Crystal & System & Theory & Remark & Ionic polarization calculated from formal charges [μC/cm2] \\
\hline
anatase TiO2 with 1 B for Ti and 1 interstitial H in 8 formula units & lowest arrangement found, stress-free, space group P1, the ideal anatase cell's axes a ≤ b & DFT-PBEsol & not checked against measurements; the cell is polar, so this may be a frozen ferroelectric's response; includes local shifts around the defects & 26.1 \\
anatase-type TiO₂ with Ti-site co-doping by 1 Ca and 2 Ta per 8 formula units & lowest arrangement found, stress-free, space group P1, the ideal anatase cell's axes a ≤ b & r²SCAN+rVV10 & not checked against measurements; the cell is polar, so this may be a frozen ferroelectric's response; includes local shifts around the defects & 9.8 \\
(Y, H) co-doped rutile TiO₂ (1 Ti-site Y and 1 interstitial H in 8 f.u.) & lowest arrangement found, stress-free, space group P1, the ideal rutile cell's axes a ≤ b & r²SCAN+rVV10 & not checked against measurements; the cell is polar, so this may be a frozen ferroelectric's response; undoped rutile TiO2 comes out much too soft; includes local shifts around the defects & 16.5 \\
perovskite phase of BaZrO₃ & (001) film at +3% biaxial strain, space group Ima2, pseudocubic axes a ≤ b & r²SCAN+rVV10 & not checked against measurements; functionals disagree on how polar it is; the cell is polar, so this may be a frozen ferroelectric's response; its symmetry isn't settled & 1.9 \\